{"compound": "tetragonal PdRh₂Nb", "space_group": "P4/mmm, no. 123", "method": "WC", "density of states within about 0.2 eV of the Fermi level [states/eV per atom]": 0.750, "mean Fermi velocity [10⁵ m/s]": 3.437}
{"compound": "tetragonal Fe₇ZnN₂", "space_group": "I4/mmm, no. 139", "method": "rev-vdW-DF2", "density of states within about 0.2 eV of the Fermi level [states/eV per atom]": 0.903, "spin polarisation near the Fermi level [%]": -50.73, "largest spin moment on one atom [μB]": 2.789}
{"compound": "tetragonal GaAuSrN", "space_group": "P4/nmm, no. 129", "method": "HSE06", "remark": "doubtful", "density of states within about 0.2 eV of the Fermi level [states/eV per atom]": 0.192}
{"compound": "L12 AgPt₃", "system": "+1.6% strain along the [001] axis, no transverse cell relaxation", "method": "rVV10", "remark": "doubtful", "density of states within about 0.2 eV of the Fermi level [states/eV per atom]": 1.021}